Computed values

Crystal; Space group; Case; Functional; Remark; Result
CF3CO* → CCF3* + O* on Rh(100); -; -; RPBE//rev-vdW-DF2; not checked against measurements; reaction energy relative to isolated adsorbed species, without coadsorbate interactions -0.13 eV
amorphous Ga-Zn oxide (Ga:Zn = 1:5); -; Zn atom (bonded to 4 O at 1.95 to 2.02 Å), defect-free, quenched sample 4; LAK on r²SCAN geometries; "such values missed their lab check; a learned potential made the glass"; nuclear quadrupole coupling constant C_Q of ⁶⁷Zn 16.4 MHz
O diffusion in bulk fcc Au; -; -; r2SCAN meta-GGA; this method missed its lab check; total activation energy for diffusion 0.57 eV
a-InGaZnO (In:Ga:Zn = 1:3:2); -; "O atom (neighbours Ga at 1.83 Å (which has 4 O), Zn at 1.97 Å (4 O), In at 2.10 Å (4 O); 3.11 Å from the defect) at an O vacancy holding one H (charge 0; as H on metal; the missing O was bonded to 1 In and 2 Ga; nearest metals Ga at 1.8 Å, Ga at 2.0 Å, In at 2.4 Å, Zn at 3.3 Å and In at 3.6 Å)"; HSE06 on r²SCAN geometries; "not checked against measurements; a learned potential made the glass; this form is never the stable one in HSE06"; "¹⁷O a_iso -72.2 MHz; principal ¹⁷O hyperfine coupling constant of smallest magnitude -59.4 MHz; principal ¹⁷O HFCC (middle in magnitude) -59.6 MHz; principal ¹⁷O HFCC (largest in magnitude) -97.5 MHz"
am-In2O3; -; "O atom (bonded to 4 In; 3.87 Å from the defect) at interstitial H (charge -1; as a hydroxyl; nearest metals In at 2.5 Å, In at 2.6 Å, In at 2.7 Å, In at 2.8 Å and In at 2.9 Å)"; r2SCAN meta-GGA; "not checked against measurements; a learned potential made the glass; it may ionize in a larger cell; metals trap two of the electrons, and in HSE06 such forms are almost never as stable as charge +1; includes a lasting rearrangement of the glass; without the cell's charged background, about 0.2 eV higher per unit of positive charge; with the core hole its sign may differ"; "initial-state chemical shift of the O 1s binding energy from its mean in the defect-free film 0.37 eV; O 1s BE shift (initial state only, same atom, defective minus pristine) 0.42 eV"
baddeleyite-type hafnium(IV) oxide; -; complex formed by a W-on-Hf substitution and a S-on-O substitution, charge +1, spin 1/2, on the O site with 4 Hf at a mean 2.20 Å, about C1 symmetry, nucleus: Hf with 7 O at 2.05 to 2.24 Å, 3.42 Å from the atom with the most spin; HSE06 hybrid DFT; "hardly checked against measurements for such a metal; the isotropic part lacks core polarization"; "smallest-magnitude principal value of the ¹⁷⁷Hf hyperfine tensor 22.4 MHz; ¹⁷⁷Hf A-tensor eigenvalue of intermediate magnitude 23.2 MHz; ¹⁷⁷Hf A-tensor eigenvalue of largest magnitude 25.6 MHz"
TiSi2O6 in non-crystalline form; -; reaction Si-O + NH3 → Si-NH2 + H-O of one molecule with one Si-O bond, for one representative 1.63 Å Si–O bond, attacked Si coordinated by 4 O, leaving O by 2 Si, Si–O–Si angle 126°; r²SCAN+rVV10; "not checked against measurements; a learned potential made the glass; other bonds change too; the search is unsure in glasses with a metal; counted from a lower form of the glass"; energy of the pre-reaction complex relative to the gas-phase molecule and the bare glass -0.66 eV
Ga at the Cu Σ3 (112)[1-10] symmetric tilt GB (fcc); -; one impurity atom per 0.63 nm²; r2SCAN meta-GGA; this method missed its lab check; impurity segregation energy from substitutional solution in bulk copper, energetically most favourable site (negative if bound) -0.06 eV
the gas-phase ion-pair formation e⁻ + Y(NMe2)2(OH) → Y(NMe2)2⁺ + OH⁻ + e⁻; -; -; PBE0-D3(BJ)//ωB97X-D3(BJ); not checked against measurements; Eth (thermochemical, 0 K) 8.77 eV
SnCo; P6/mmm; CoSn-type phase, under pure shear stress on (0001) along [-12-10]; r2SCAN meta-GGA; run without spin, though a magnetic state lies lower at the highest stress; "Co-Sn bond length (most elongated bond of this type) under a shear strain of 0% 2.581 Å; Co-Sn bond length (most elongated bond of this type) under a shear strain of 1.4% 2.597 Å; Co-Sn bond length (most elongated bond of this type) under a shear strain of 3.5% 2.621 Å; Co-Sn bond length (most elongated bond of this type) under a shear strain of 7% 2.665 Å; Co-Sn bond length (most elongated bond of this type) under a shear strain of 10.5% 2.714 Å; Co-Sn bond length (most elongated bond of this type) under a shear strain of 14% 2.766 Å"
a-InGaZnO (In:Ga:Zn = 4:1:1); -; "O atom (bonded to 2 In, 1 Ga and 1 Zn; to 1 In, 1 Ga and 1 Zn without the defect; 3.96 Å from the defect) at interstitial H (charge +1; as a hydroxyl; nearest metals Ga at 2.3 Å, Ga at 2.6 Å, In at 2.7 Å, Zn at 3.2 Å and In at 3.2 Å)"; r2SCAN meta-GGA; "such values missed their lab check; a learned potential made the glass"; "nuclear quadrupole coupling constant C_Q of ¹⁷O 3.68 MHz; asymmetry parameter of the nuclear quadrupole interaction 0.28"
Ni; Fm-3m; Mo on Ni's site next to a vacancy of Ni, in the lowest form on its migration path; RPBE; "a rival form or path lies close; this method missed its lab check"; "lowest principal elastic dipole moment (positive sign: defect expands the lattice) 0.5 eV; middle principal value of the elastic dipole tensor Pij (positive = expands the crystal) 0.5 eV; largest principal value of the elastic dipole tensor (positive for lattice expansion) 0.6 eV"
an O vacancy with added H near the interface of Al2O3 on As-terminated GaAs(001); -; 1.8 Å into the amorphous Al2O3 from interface 1, the upper As-terminated (001) face of GaAs against Al2O3; HSE06 hybrid DFT; "one site in one model; a metastable level; the glass itself may hold the carrier; its depth differs with its charge; this method missed its lab check"; +1/0 CTL relative to the GaAs VBM 0.98 eV
amorphous Ga-Zn-O with Ga:Zn = 2:1; -; O atom (bonded to 3 Ga at 1.84 to 1.95 Å) (the higher in coupling of 2 such), pristine, quenched model 4; LAK on r²SCAN geometries; "such values missed their lab check; a learned potential made the glass"; nuclear quadrupole coupling constant C_Q of ¹⁷O 5.77 MHz
Y2Si2O7 in non-crystalline form; -; reaction Si-O + NH3 → Si-NH2 + H-O of one molecule with one Si-O bond, activated complex, typical bond of 1.64 Å, Si bonded to 4 O, leaving O to 2 Si and 1 Y at 101° and 121° to it; r²SCAN+rVV10; "a learned potential made the glass; other bonds change too; the highest of 2 saddles"; "net atomic charge on the attacked Si (Bader) 3.18 e; QTAIM charge of the leaving O atom -1.55 e; Bader charge of the nitrogen from the molecule -1.56 e; transferred-H Bader charge 0.53 e"
reaction Ta((CH3)3CN)(HN(CH3)2)N* → Ta((CH3)3CN)N* + HN(CH3)2* on N-terminated ε-TaN(10-11); -; -; rev-vdW-DF2; "this method missed its lab check; the barrier may be far too high, as the path may not begin at the reactant's lowest pose; the saddle is mainly another motion than the bond's breaking"; energy barrier for the surface reaction from the adsorbed initial state 1.22 eV
anatase titanium(IV) oxide; -; Ti vacancy defect, net magnetization 0 μB (q = -2), 1 μB (q = -3), metastable geometry for q = -2; HISS; "one charge is never the lowest (negative U); a lower electronic state was found; one vibration describes it poorly; the carrier changes its orbital on the way; from an extrapolated curve; such barriers missed their lab check, and real ones can be far lower"; Eb (Marcus), electron capture, q = -2 0.16 eV
the reactant complex of the gas-phase protolysis NbBr5 + H2O2 → Nb(OOH)Br4 + HBr; -; singlet; ωB97X-D3(BJ); -; "Nb-Br internuclear distance for the bond broken in going from reactants to products 2.51 Å; Mayer bond order (MBO) of the Nb–Br bond cleaved during the reaction 1.04; H-O internuclear distance for the bond broken in going from reactants to products 0.98 Å; Mayer bond order (MBO) of the H–O bond cleaved during the reaction 0.93; niobium–oxygen distance for the bond that the reaction forms 2.38 Å; Mayer bond order (MBO) of the Nb–O bond created during the reaction 0.36"
fluorinated wurtzite ZnO(10-10), with 11.9 F per nm²; -; "C atom (in C5H7O2; bonded to 3 H and C; one of 2 alike) of reacted acetylacetone (enol) (split into C5H7O2 (on Zn) and H (on O)), coverage 0.75 per nm²"; HSE06 ΔSCF on r²SCAN+rVV10 geometries; "its lab check passed, but had no case like this; the surface is metastable, as it has a lower form; other products may be lower"; BE(C 1s) relative to E_vac of the surface prior to adsorption (single-line experimental calibration) 291.06 eV
formation of NiCl* and Cl* from NiCl2* on the Al/Ni-terminated NiAl(110) slab at an initial coverage of 22.4 Ni* per nm²; -; lateral cell area: 0.94 nm²; rev-vdW-DF2; "the saddle has no imaginary mode on a rigid slab; the surface itself rearranges; the program warned about an electronic state; the layer rearranges into a higher form than its reference, and a lower one may exist; the saddle is mainly another motion than the bond's breaking"; "Ni-Cl bond length in the transition state (breaking bond) 2.32 Å; net adsorbate charge at the transition state from Bader analysis -0.65 e; ZPE correction to Ea,fwd -0.01 eV"
ZrF3 adsorbed on Si-terminated ZrSi2(021) (axes c < a < b); -; -; r²SCAN+rVV10//rev-vdW-DF2; the same calculation in rev-vdW-DF2 missed its lab check; "adsorption energy E_ads (negative = bound) -3.27 eV; formation energy (reference species: Zr(s), HF(g), H2(g)) -6.72 eV"
near-interfacial nitrogen vacancy in the Al2SiO5/GaN(0001) system; -; 4.1 Å into GaN from interface 1, Ga-polarity (0001) face of GaN touching Al2SiO5, 4 bonds to Ga; HSE06 hybrid DFT; one site in one model; "net spin magnetic moment in charge state +1 0.00 Bohr magnetons; d(Ga–Ga), shortest across the vacancy in the +1 charge state 3.11 Å"
β-trisilicon tetranitride; P63/m; complex formed by a Mg-on-Si substitution and a C-on-N substitution, charge 0, spin 1/2, on the N site with 3 Si at a mean 1.73 Å, about C1 symmetry, nucleus: N with 3 Si at 1.73 to 1.74 Å, 2.75 Å from the atom with the most spin; PBEsol on HSE06 geometries; -; "¹⁴N Fermi contact hyperfine constant 8.64 MHz; ¹⁴N anisotropic hyperfine constant b (A∥ = a + 2b) 3.24 MHz; ¹⁴N nuclear quadrupole coupling constant -1.92 MHz; net spin within the atom's Voronoi cell 0.063 electrons"
Si0.5Ge0.5(100)-(2×1), with one F on each dimer atom; -; etch step F2(g) → F (on a further Ge and a further Si) + F (on the site's neighbour Si), with the surface's Ge-Si parted (the first reaction of F2 near the Ge-Si dimer bond of (*Ge)(*Si)(*SiF)GeF), at a site with one Ge that starts bonded to F at 1.75, Si at 2.40, Si at 2.47 and Ge at 2.44 Å, 1.22 nm² cell; transition-state theory on HSE06-D3(BJ)//r²SCAN+rVV10; "r2SCAN+rVV10 missed its lab check on barriers; another bond may react more easily; one random arrangement of the alloy; the saddle may be that of another motion"; "common logarithm of the rate in s⁻¹ per empty site for crossing the barrier from the gas at 1 Torr and 25 °C 3.6; common logarithm of the rate in s⁻¹ per empty site for crossing the barrier from the gas at 1 Torr and 250 °C 3.6; common logarithm of the rate in s⁻¹ per empty site for crossing the barrier from the gas at 1 Torr and 600 °C 3.8"
α-cristobalite SiO2(101) slab bearing 4.9 single silanols (≡Si-OH) per square nanometer of surface; -; band of the O-H stretch of weakly hydrogen-bonded OH bonded to Si (2 modes per cell) at the reacting site after the step Ta-O-H* + HfCl4 → Ta-O-HfCl3* + HCl (earlier: TaCl5 binds at O-H and loses Cl as HCl, then H2O replaces the grafted group's Cl with OH, releasing HCl (four times)), A_cell = 1.6 nm²; GGA-PBEsol; "such values missed their lab check in r2SCAN+rVV10; the product may have lower forms"; intensity-weighted harmonic frequency ΣI_iω_i/ΣI_i 3537 cm^-1
(110) facet of ZnF2; -; reaction Zn* + 2 F* + 2 CH3COOH(g) → Zn vacancy + Zn(CH3COO)2(g) + 2 HF(g) at a top Zn atom (originally bonded to 5 F), A = 1.65 nm² per surface cell; ωB97M-V//r²SCAN+rVV10; r2SCAN+rVV10 missed its lab check on which materials etch; ΔE_rxn per atom removed (overall reaction) 3.30 eV
added oxygen atom in amorphous Ni50Zr50; -; in a single cell, at the most stable site, nearest Zr atoms at 2.25, 2.26, 2.27, 2.34, 2.34, 2.39 Å; r2SCAN meta-GGA; "a most stable site has a host atom moved to another place, and a lower one may have been missed; a learned potential made the glass"; "vibrational frequency ν_min of O (lowest of 3 modes, fixed host) 324 cm^-1; rigid-host ν_vib(O) for the middle of the three modes 365 cm^-1; wavenumber of the highest of three localised oxygen modes in a rigid host 394 cm^-1"
gallium mononitride (GaN); -; Nb-on-Ga substitution, ground-state configuration in each charge state; DD-r²SCAN; not checked against measurements; "trace of the relaxation volume tensor for q = +1, EF at the VBM 6.1 Å3; ΔV_rel (q = +1, EF = EC) 12.1 Å3; slope of defect formation energy vs. (001) biaxial tensile strain, charge state +1, Fermi level at VBM -194 meV/%; strain derivative of the defect formation energy for uniaxial stress along [100] (tensile strain positive), charge state +1, EF at the VBM, minimum over defect orientations -74 meV/%; formation energy change per unit tensile strain under [100] uniaxial stress, highest value over orientations, q = +1, EF at the valence band maximum -49 meV/%"
4H-carborundum; -; complex formed by a P-on-C substitution and a Mg-on-Si substitution, on the quasi-cubic site of C and the quasi-cubic site of Si, net spin 2 μB at charge +1 and 1 μB at charge 0; HISS; "the spin is unsure; from an extrapolated curve; such barriers missed their lab check, and real ones can be far lower"; classical hole capture barrier at charge 0 from the configuration coordinate diagram 0.04 eV
the reaction cyclo[C(CH3)(SiCl3)CHCHCHCH]* → cyclo[C(CH3)(SiCl2)CHCHCHCH]* + Cl* on Si-terminated HfSi(210) (axes b < c < a); -; -; harmonic transition-state theory on r²SCAN+rVV10//rev-vdW-DF2; the same calculation in rev-vdW-DF2 missed its lab check on barriers; "log10 kf(200 °C) in s⁻¹ 2.9; log10 kf(300 °C) in s⁻¹ 4.7; log10 kf(400 °C) in s⁻¹ 5.9; log10 of the reverse rate constant in s⁻¹ at 300 °C, per site at unit coverages -12.7; log10 of the probability of reaction per surface impingement from the gas at 300 °C -3.2"
isolated slab with 6 metal-atom layers built from bulk ferroelectric Pca21 ZrO2 in the (100) orientation; -; polarization axis c, 1×2 in-plane supercell, no surface passivation, 2 Zr replaced by Dy plus 1 O vacancy per 51 Å², substitution one cation layer below the outermost; LDA on r²SCAN+rVV10 geometries; "the same calculation in r2SCAN+rVV10 missed its lab check; the doped film is only metastable; the doped film is only metastable with the dopants in the middle; includes a rearrangement of a face with the dopants in the middle"; E_seg of Dy from mid-film, negative = favorable -0.158 eV per Dy
wurtzite AlN; P63mc; Hf on Al's site next to a vacancy of N, charge -1, spin 1/2, about C1 symmetry, nucleus: Hf with 4 N at 2.09 to 2.93 Å, part of the defect and with the most spin; DD-PBE0 on HSE06 geometries; -; net spin within the atom's Voronoi cell 0.330 electrons